Computed values

- Fe2Pt3 (Fdd2), (010) surface, 9.7 Å film: MS-PBEl (remark: doubtful: the cells may differ in a second way, such as a distortion that only some of them made, so their differences needn't come from the stated change) work function 4.51 eV
- LaAu2GaSi (P4/nmm), (100) surface, 10.8 Å film: HISS work function 4.17 eV